Within DFT (PBEsol), Zn5S4Se (R3m) is found to have an E_f of -0.8 eV atom⁻¹.

Within r2SCAN meta-GGA, Sc3AlIn2N6 (Cm) is found to have an E_f of -1.2 eV atom⁻¹.

Within PET-OMat-S (machine-learned potential), Hf3Zr3N4 (Cm) is found to have an E_f of -1.4 eV atom⁻¹.

MoSeTe (Pm) was studied in PBE+D3(BJ), where its E_f equals -0.4 eV atom⁻¹.

Within PET-OMat-S (machine-learned potential), InGaSc4N6 (Cm) is found to have an E_f of -1.2 eV atom⁻¹.

Within SevenNet-0 (machine-learned potential), ScInGa2N4 (P2/m) is found to have an E_f of -0.4 eV atom⁻¹.

Al3P2As (P3m1) was studied in DFT (PBE) (remark: doubtful: it includes the strain energy of another functional's geometry), where its E_f equals -0.6 eV atom⁻¹.

Within DFT (PBE), La4P3N (Pm-3m) is found to have an E_f of -1.3 eV atom⁻¹.

WAlBi (I4mm) was studied in DFT (PBE), where its E_f equals 0.5 eV atom⁻¹.

ZrPtS2Se2 (Pm) was studied in r2SCAN meta-GGA (remark: doubtful: it includes the strain energy of another functional's geometry), where its E_f equals -1.0 eV atom⁻¹.

Hf7ZrSi8 (C2) was studied in PET-OMat-S (machine-learned potential), where its E_f equals -0.8 eV atom⁻¹.

Within DFT (PBEsol), MnFeAl2Sn2 (P-4m2) is found to have an E_f of -0.1 eV atom⁻¹.

Within MACE-MPA-0 (machine-learned potential), arsenopyrite-type CoSb2 is found to have an E_f of -0.2 eV atom⁻¹. In the lab, it shows a formation enthalpy of -13 kcal/mol (single crystal, 298 K).

Within DFT (PBE), TaVP2 (C2) (remark: doubtful: it includes the strain energy of another functional's geometry) is found to have an E_f of -0.9 eV atom⁻¹.

CdScInSe4 (P222) was studied in DFT (PBE), where its E_f equals -0.9 eV atom⁻¹.

Within MS2, ZnSiP2 (P3m1) (remark: doubtful: it includes the strain energy of another functional's geometry) is found to have an E_f of -0.2 eV atom⁻¹. In the lab, ZnSiP2 (I-42d) shows a formation enthalpy of -123.9 kJ/mol.

In2AlGaS6 (P1) was studied in PBE+D3(BJ) (remark: doubtful: it includes the strain energy of another functional's geometry), where its E_f equals -0.8 eV atom⁻¹.

Within PET-MAD-S 1.6 (machine-learned potential), Cd3SSe2 (P-3m1) is found to have an E_f of -0.7 eV atom⁻¹.

Within DFT (PBEsol), VMoC (I-4m2) is found to have an E_f of -0.3 eV atom⁻¹.

Within SevenNet-0+D3(BJ) (machine-learned potential), Sb4Se3S3 (Pmn21) is found to have an E_f of -0.3 eV atom⁻¹.

Within DFT (PBE), monoclinic AlNbO4 (remark: doubtful: it includes the strain energy of another functional's geometry) is found to have an E_f of -2.8 eV atom⁻¹.

A-type Lu2O3 was studied in DFT (PBEsol), where its E_f equals -3.5 eV atom⁻¹. Measurements on Lu2O3 (Ia-3) find a formation enthalpy of -1896 kJ/mol (298 K).

Within r²SCAN+D4, wurtzite AlAs (P63mc) (remark: doubtful: it includes the strain energy of another functional's geometry) is found to have an E_f of -0.6 eV atom⁻¹. When AlAs (F-43m) is measured, the formation enthalpy is -27.8 kcal/mol (298 K).

Within MACE-MPA-0+D3(BJ) (machine-learned potential), Th2Se3S3 (Pm) is found to have an E_f of -1.5 eV atom⁻¹.

Within SevenNet-l3i5 (machine-learned potential), CdRh2O4 (Fd-3m) is found to have an E_f of -0.8 eV atom⁻¹.

Within DFT (PBEsol), NbW2Si6 (C2/m) (remark: doubtful: it includes the strain energy of another functional's geometry) is found to have an E_f of -0.5 eV atom⁻¹.

Within DFT (PBE), HfTiS4 (Pc) is found to have an E_f of -1.3 eV atom⁻¹.

YIn3N4 (Cmmm) was studied in DFT (PBE), where its E_f equals -0.2 eV atom⁻¹.

CdCr2Se4 spinel was studied in MACE-MPA-0 (machine-learned potential), where its E_f equals -0.6 eV atom⁻¹.

Within DFT (PBEsol), In2Al2N3As (Cm) is found to have an E_f of -0.4 eV atom⁻¹.

LaSbTe (P4/nmm) was studied in MACE-MPA-0 (machine-learned potential), where its E_f equals -1.3 eV atom⁻¹.

RuNiGe2 (P4/mmm) was studied in PET-OMat-S (machine-learned potential), where its E_f equals -0.1 eV atom⁻¹.